Computed values

Compound	System	Theory	Remark	Result
amorphous gallium-zinc oxide (5:1 Ga:Zn)	Ga atom (neighbours O at 1.85, 1.88 and 1.93 Å; H at 1.64 Å; nearest metal Ga at 3.06 Å; 1.64 Å from the defect) at an O vacancy holding one H (charge +1; as H on metal; the missing O was bonded to 2 Ga and 1 Zn; nearest metals Ga at 1.9 Å, Ga at 2.0 Å, Ga at 3.2 Å, Ga at 3.3 Å and Zn at 3.5 Å)	r²SCAN	not checked against measurements; a learned potential made the glass; without the cell's charged background, about 0.2 eV higher per unit of positive charge; with the core hole its sign may differ	Ga 1s BE shift (initial state only) vs. mean Ga BE of the defect-free film 0.28 eV; initial-state Ga 1s core-level binding energy shift relative to the same atom in the defect-free structure 0.31 eV
amorphous InGaZnO4	Ga atom (bonded to 4 O; 3.22 Å from the defect) at interstitial H (charge -1; as a hydroxyl; nearest metals Zn at 2.3 Å, Ga at 2.3 Å, In at 2.6 Å, Ga at 2.7 Å and Ga at 3.2 Å)	r²SCAN	not checked against measurements; a learned potential made the glass; it may ionize in a larger cell; metals trap two of the electrons, and in HSE06 such forms are almost never as stable as charge +1; includes a lasting rearrangement of the glass; without the cell's charged background, about 0.2 eV higher per unit of positive charge; with the core hole its sign may differ	Ga 1s BE shift (initial state only) vs. mean Ga BE of the defect-free film 0.29 eV; initial-state Ga 1s core-level binding energy shift relative to the same atom in the defect-free structure -0.35 eV
amorphous indium-gallium oxide (1:5 In:Ga)	Ga atom (with a share of the trapped electrons; neighbours O at 1.86, 1.88 and 1.89 Å; nearest metal Ga at 2.56 Å; 1.65 Å from the defect) at an O vacancy (charge 0; the missing O was bonded to 4 Ga; nearest metals Ga at 1.3 Å, Ga at 1.6 Å, Ga at 2.3 Å, Ga at 2.3 Å and Ga at 3.4 Å)	r²SCAN	not checked against measurements; a learned potential made the glass; with the core hole its sign may differ	Ga 1s BE shift (initial state only) vs. mean Ga BE of the defect-free film -0.08 eV; initial-state Ga 1s core-level binding energy shift relative to the same atom in the defect-free structure 0.11 eV
amorphous Ga2O3	Ga atom (bonded to 5 O; to 4 O without the defect; 3.34 Å from the defect) at an O vacancy holding one H (charge -1; as H on metal; the missing O was bonded to 3 Ga; nearest metals Ga at 1.6 Å, Ga at 1.6 Å, Ga at 2.1 Å, Ga at 3.3 Å and Ga at 3.4 Å)	r²SCAN	not checked against measurements; a learned potential made the glass; metals trap two of the electrons, and in HSE06 such forms are almost never as stable as charge +1; without the cell's charged background, about 0.2 eV higher per unit of positive charge; with the core hole its sign may differ	Ga 1s BE shift (initial state only) vs. mean Ga BE of the defect-free film 0.15 eV; initial-state Ga 1s core-level binding energy shift relative to the same atom in the defect-free structure -0.11 eV
amorphous Ga-Zn oxide (Ga:Zn = 1:1)	Ga atom (bonded to 4 O; 3.77 Å from the defect) at an O vacancy holding two H (charge 0; as two H on metals; the missing O was bonded to 2 Ga and 2 Zn; nearest metals Ga at 1.9 Å, Zn at 2.3 Å, Zn at 2.7 Å, Zn at 3.0 Å and Ga at 3.0 Å)	r²SCAN	not checked against measurements; a learned potential made the glass; with the core hole its sign may differ	Ga 1s BE shift (initial state only) vs. mean Ga BE of the defect-free film 0.58 eV; initial-state Ga 1s core-level binding energy shift relative to the same atom in the defect-free structure 0.01 eV
a-InGaZnO (In:Ga:Zn = 2:2:1)	Ga atom (bonded to 5 O; 3.16 Å from the defect) at interstitial H (charge +1; as a hydroxyl; nearest metals Ga at 2.4 Å, Ga at 2.4 Å, In at 2.9 Å, In at 3.1 Å and Ga at 3.1 Å)	r²SCAN	not checked against measurements; a learned potential made the glass; without the cell's charged background, about 0.2 eV higher per unit of positive charge; with the core hole its sign may differ	Ga 1s BE shift (initial state only) vs. mean Ga BE of the defect-free film -0.03 eV; initial-state Ga 1s core-level binding energy shift relative to the same atom in the defect-free structure 0.15 eV
amorphous gallium-zinc oxide (1:5 Ga:Zn)	Ga atom (bonded to 4 O; 3.88 Å from the defect) at an O vacancy holding one H (charge -1; as H on metal; the missing O was bonded to 4 Zn; nearest metals Zn at 1.4 Å, Zn at 1.6 Å, Zn at 1.8 Å, Zn at 2.2 Å and Zn at 3.6 Å)	r²SCAN	not checked against measurements; a learned potential made the glass; metals trap two of the electrons, and in HSE06 such forms are almost never as stable as charge +1; without the cell's charged background, about 0.2 eV higher per unit of positive charge; with the core hole its sign may differ	Ga 1s BE shift (initial state only) vs. mean Ga BE of the defect-free film 0.09 eV; initial-state Ga 1s core-level binding energy shift relative to the same atom in the defect-free structure -0.04 eV
a-InGaZnO (In:Ga:Zn = 1:4:1)	Ga atom (bonded to 4 O; 3.34 Å from the defect) at an O vacancy holding one H (charge +1; as H on metal; the missing O was bonded to 1 In and 2 Ga; nearest metals Ga at 1.9 Å, In at 2.5 Å, Ga at 2.9 Å, Ga at 2.9 Å and Ga at 3.3 Å)	r²SCAN	not checked against measurements; a learned potential made the glass; without the cell's charged background, about 0.2 eV higher per unit of positive charge; with the core hole its sign may differ	Ga 1s BE shift (initial state only) vs. mean Ga BE of the defect-free film -0.08 eV; initial-state Ga 1s core-level binding energy shift relative to the same atom in the defect-free structure 0.02 eV
amorphous In-Ga oxide (In:Ga = 3:1)	Ga atom (neighbours O at 1.78, 1.83, 1.87 and 1.88 Å; nearest metal In at 3.01 Å), defect-free, quenched sample 4	r²SCAN	not checked against measurements; a learned potential made the glass	Ga 1s BE shift (initial state only) vs. mean Ga BE of the defect-free film 0.06 eV
amorphous gallium-zinc oxide (2:1 Ga:Zn)	Ga atom (neighbours O at 1.83, 1.84, 1.84 and 1.88 Å; nearest metal Ga at 3.17 Å), undefected host, quenched structure no. 2	r²SCAN	not checked against measurements; a learned potential made the glass	Ga 1s BE shift (initial state only) vs. mean Ga BE of the defect-free film 0.25 eV
amorphous indium-gallium oxide (1:2 In:Ga)	Ga atom (bonded to 4 O; 3.08 Å from the defect) at interstitial H (charge -1; as H on metal; nearest metals Ga at 1.5 Å, Ga at 2.2 Å, Ga at 2.8 Å, Ga at 3.1 Å and Ga at 3.7 Å)	r²SCAN	not checked against measurements; a learned potential made the glass; usually not the lowest form at this charge; includes a lasting rearrangement of the glass; without the cell's charged background, about 0.2 eV higher per unit of positive charge; with the core hole its sign may differ	Ga 1s BE shift (initial state only) vs. mean Ga BE of the defect-free film -0.26 eV; initial-state Ga 1s core-level binding energy shift relative to the same atom in the defect-free structure -0.11 eV
amorphous indium-gallium oxide (1:1 In:Ga)	Ga atom (neighbours O at 1.81, 1.85 and 1.91 Å; H at 1.60 Å; nearest metal Ga at 2.89 Å; 1.6 Å from the defect) at an O vacancy holding one H (charge +1; as H on metal; the missing O was bonded to 1 In and 2 Ga; nearest metals Ga at 1.8 Å, In at 2.0 Å, Ga at 2.7 Å, Ga at 3.0 Å and In at 3.2 Å)	r²SCAN	not checked against measurements; a learned potential made the glass; without the cell's charged background, about 0.2 eV higher per unit of positive charge; with the core hole its sign may differ	Ga 1s BE shift (initial state only) vs. mean Ga BE of the defect-free film -0.04 eV; initial-state Ga 1s core-level binding energy shift relative to the same atom in the defect-free structure 0.23 eV
amorphous In-Ga-Zn oxide (In:Ga:Zn = 1:1:2)	Ga atom (bonded to 4 O; 3.26 Å from the defect) at interstitial H (charge -1; as H on metal; nearest metals Zn at 1.7 Å, In at 1.9 Å, Zn at 3.2 Å, Ga at 3.3 Å and Ga at 3.3 Å)	r²SCAN	not checked against measurements; a learned potential made the glass; usually not the lowest form at this charge; without the cell's charged background, about 0.2 eV higher per unit of positive charge; with the core hole its sign may differ	Ga 1s BE shift (initial state only) vs. mean Ga BE of the defect-free film -0.04 eV; initial-state Ga 1s core-level binding energy shift relative to the same atom in the defect-free structure 0.02 eV
a-InGaZnO (In:Ga:Zn = 1:3:2)	Ga atom (bonded to 4 O; 3.63 Å from the defect) at interstitial H (charge -1; as a hydroxyl; nearest metals Ga at 2.4 Å, Zn at 2.6 Å, In at 3.0 Å, Ga at 3.1 Å and Zn at 3.3 Å)	r²SCAN	not checked against measurements; a learned potential made the glass; metals trap two of the electrons, and in HSE06 such forms are almost never as stable as charge +1; includes a lasting rearrangement of the glass; without the cell's charged background, about 0.2 eV higher per unit of positive charge; with the core hole its sign may differ	Ga 1s BE shift (initial state only) vs. mean Ga BE of the defect-free film -0.02 eV; initial-state Ga 1s core-level binding energy shift relative to the same atom in the defect-free structure 0.13 eV
amorphous In-Ga-Zn oxide (In:Ga:Zn = 4:1:1)	Ga atom (bonded to 4 O; 2.71 Å from the defect) at an O vacancy holding one H (charge -1; as H on metal; the missing O was bonded to 3 In and 1 Ga; nearest metals In at 1.6 Å, In at 1.7 Å, In at 2.5 Å, In at 3.3 Å and In at 3.4 Å)	r²SCAN	not checked against measurements; a learned potential made the glass; it may ionize in a larger cell; metals trap two of the electrons, and in HSE06 such forms are almost never as stable as charge +1; without the cell's charged background, about 0.2 eV higher per unit of positive charge; with the core hole its sign may differ	Ga 1s BE shift (initial state only) vs. mean Ga BE of the defect-free film -0.66 eV; initial-state Ga 1s core-level binding energy shift relative to the same atom in the defect-free structure -0.65 eV
amorphous In-Ga-Zn oxide (In:Ga:Zn = 1:1:4)	Ga atom (neighbours O at 1.84, 1.88 and 1.93 Å; H at 1.59 Å; nearest metal Zn at 3.02 Å; 1.59 Å from the defect) at interstitial H (charge -1; as H on metal; nearest metals Ga at 1.6 Å, In at 2.2 Å, Zn at 2.5 Å, In at 3.4 Å and Ga at 3.5 Å)	r²SCAN	not checked against measurements; a learned potential made the glass; usually not the lowest form at this charge; includes a lasting rearrangement of the glass; without the cell's charged background, about 0.2 eV higher per unit of positive charge; with the core hole its sign may differ	Ga 1s BE shift (initial state only) vs. mean Ga BE of the defect-free film 0.51 eV; initial-state Ga 1s core-level binding energy shift relative to the same atom in the defect-free structure 0.33 eV
a-InGaZnO (In:Ga:Zn = 2:1:1)	Ga atom (with a share of the trapped electrons; neighbours O at 1.84, 1.96 and 2.04 Å; nearest metal In at 2.66 Å; 1.62 Å from the defect) at an O vacancy holding one H (charge -1; as H on metal; the missing O was bonded to 3 In and 1 Zn; nearest metals Ga at 1.6 Å, In at 1.7 Å, In at 2.4 Å, Zn at 3.0 Å and In at 3.6 Å)	r²SCAN	not checked against measurements; a learned potential made the glass; metals trap two of the electrons, and in HSE06 such forms are almost never as stable as charge +1; without the cell's charged background, about 0.2 eV higher per unit of positive charge; with the core hole its sign may differ	Ga 1s BE shift (initial state only) vs. mean Ga BE of the defect-free film 0.26 eV; initial-state Ga 1s core-level binding energy shift relative to the same atom in the defect-free structure 0.21 eV